With SCAN0, we obtain for BiSbTe5 in Cm, #8 (remark: doubtful) a theoretical energy gap of 1.07 eV.
Calculations on wurtzite GaN with DFT (LDA) yield a theoretical energy gap of 2.01 eV. Experimentally, it has a band gap of 3.44 eV (hexagonal, 298 K).
Calculations on CoPtSi2 in Pmc2_1, #26 with r2SCAN+rVV10 yield an atomic volume of 13.1 Å3/atom.
With DFT (PBEsol), we obtain for ordered LaAl0.5Ga0.5O3 in R-3, #148 (remark: doubtful: the cell and its end members may not have kept one structure) an E_mix (ref. LaAlO3 and LaGaO3, both R-3c) of 3.766 meV per atom.
With hybrid DFT (HSE06), we obtain for Fe3Ni2 in Immm, #71 (remark: doubtful: it relaxed to a cell whose proportions differ from the given one's by over 8%) a density of states within about 0.2 eV of the Fermi energy of 0.324 states/eV per atom, a DOS spin polarization near E_F of -35.33 % and a maximum atom-resolved spin moment of 3.233 μB. In experiments on Fe0.6Ni0.4 (alloy, Fm-3m), the ordered moment is 2.44 μB (polycrystal, for Fe, 298 K, disordered, neutron scattering).
Calculations on Na2Rb2S3SeZr in P1, #1 with DD-r2SCANH yield a theoretical lowest direct band-gap energy E_dir of 5.443 eV.
With TM, we obtain for Al3Au2Cu in P-3m1, #164 an enthalpy of formation of -0.17 eV per atom.
With HSE06+D3(BJ), we obtain for NbS4W in P-6m2, #187 (remark: without LO-TO splitting) a maximum zone-center phonon frequency (no LO-TO splitting) of 452 cm^-1.
With hybrid DFT (HSE06), we obtain for HgMgSe3Zn in P3m1, #156 (-3% biaxial strain in the (11-20) plane) a theoretical lowest direct band-gap energy E_dir of 1.168 eV, a strain energy of 12.82 meV per atom and a mean biaxial stress (tension positive) of -2.581 GPa.
With MACE-MPA-0 (machine-learned potential), we obtain for MnFe2CuN in P4/mmm an elastic constant C44 of 68.68 GPa, a Voigt-Reuss-Hill Poisson ratio ν_VRH of 0.294, a longitudinal sound speed in the polycrystalline material of 6.219 km s⁻¹, a S-wave velocity of the polycrystalline material of 3.360 km s⁻¹ and a θ_D from the mean sound velocity of 502.8 K.
With rVV10, we obtain for Hf2ZrS3Se3 in P3m1 (at 0.5 GPa) an atomic volume of 24.0 Å3/atom.
Calculations on AgBrCaSe in R-3m, #166 (on the lattice of CaAgSeI) with SevenNet-0+D3(BJ) (machine-learned potential) (remark: without LO-TO splitting) yield a maximum zone-center phonon frequency (no LO-TO splitting) of 203 cm^-1.